optB88-vdW//rev-vdW-DF2 gives SiHCl* ⟶ SiH* + Cl* at the Si-terminated (011) facet of IrSi (lattice constants b < a < c) (remark: the same calculation in rev-vdW-DF2 missed its lab check; no saddle, as the path falls straight to the products) an energy barrier of the proposed pathway from the adsorbed reactant of 0.36 eV.

RPBE//rev-vdW-DF2 gives Al(CH3)3F(ads) → Al(CH3)2F(ads) + CH3(ads) on Mo(111) (remark: no saddle, as the path falls straight to the products) an energy barrier of the proposed pathway from the adsorbed reactant of 0.24 eV.

r2SCAN+rVV10//rev-vdW-DF2 predicts that the reaction Al(CH3CH(CH2)CH3)2* → Al(CH3CH(CH2)CH3)* + CH3CH(CH2)CH3* on Al-terminated γ-TiAl(110) (remark: the same calculation in rev-vdW-DF2 missed its lab check; no saddle, as the path falls straight to the products; the slab's lower magnetic state isn't used) has an energy barrier of the proposed pathway from the adsorbed reactant of 0.02 eV.

RPBE//rev-vdW-DF2 gives the reaction Ni(CH3C(O)CC(CH3)O)(acac)* → Ni(acac)* + CH3C(O)CC(CH3)O* on Al/Ni-terminated NiAl(110) (acac: acetylacetonate) (remark: no saddle was found on the path) an energy barrier of the proposed pathway from the adsorbed reactant of 0.12 eV.

rev-vdW-DF2 predicts that the reaction O3* → O2* + O* on Ir(111) precovered with 5.8 O per nm² (1.03 nm² cell) (remark: this method missed its lab check on clean surfaces' barriers; an adsorbed state may be short-lived; it may split as it lands; no saddle was found on the path) has an energy barrier of the proposed pathway from the adsorbed reactant of 0.00 eV.

RPBE//rev-vdW-DF2 gives the reaction Ti(cyclo[CCHCHCHCH])(N(CH3)2)3* → Ti(N(CH3)2)3* + cyclo[CCHCHCHCH]* on N/Ti-terminated TiN(100) (remark: no saddle, and the path may rise further) an energy barrier of the proposed pathway from the adsorbed reactant of 1.18 eV.

rev-vdW-DF2 gives the reaction MoHCp2* → MoH(Cp)* + (Cp)* on Mo/N-terminated β-Mo2N(001) (remark: this method missed its lab check; no saddle, as the path falls straight to the products) an energy barrier of the proposed pathway from the adsorbed reactant of 0.00 eV.

optB88-vdW//rev-vdW-DF2 predicts that the reaction HCl* → Cl* + H* on Al-terminated RuAl(100) (remark: the same calculation in rev-vdW-DF2 missed its lab check; no saddle was found on the path) has an energy barrier of the proposed pathway from the adsorbed reactant of 0.14 eV and an E_max of the proposed path vs. gas-phase reactant of -0.18 eV.

r2SCAN+rVV10//rev-vdW-DF2 gives Al(CH3)2Cl2(a) → Al(CH3)Cl2(a) + CH3(a), CoAl(110), Al/Co termination (remark: the same calculation in rev-vdW-DF2 missed its lab check; a bond is so stretched that an adsorbate may be little more than its pieces; a pose with a barely broken bond is lower; the barrier may be too low, as DFT didn't follow the whole path; no saddle, as the path falls straight to the products; the slab's lower magnetic state isn't used) an energy barrier of the proposed pathway from the adsorbed reactant of 0.08 eV.

RPBE//rev-vdW-DF2 gives the reaction Al(CH3CH(CH2)CH3)2(Cp)* → Al(CH3CH(CH2)CH3)2* + (Cp)* on Al-terminated θ-CuAl2(001) (remark: an earlier saddle may be higher; no saddle was found on the path; the reactant is unbound in this method, so this means little; the top lies below the separated reactants or products) an energy barrier of the proposed pathway from the adsorbed reactant of -0.06 eV.

RPBE//rev-vdW-DF2 predicts that the reaction Al(CH3CH(CH2)CH3)(Cp)* → Al(Cp)* + CH3CH(CH2)CH3* on Al-terminated Al3Ti(110) (remark: no saddle, as the path falls straight to the products; the top lies below the separated reactants or products) has an energy barrier of the proposed pathway from the adsorbed reactant of -0.03 eV.

optB88-vdW//rev-vdW-DF2 predicts that the reaction Ni(dmap)* → Ni* + dmap* on Si-terminated NiSi2(111) (dmap: 1-dimethylamino-2-propoxide) (remark: the same calculation in rev-vdW-DF2 missed its lab check; no saddle was found on the path) has an energy barrier of the proposed pathway from the adsorbed reactant of 0.56 eV.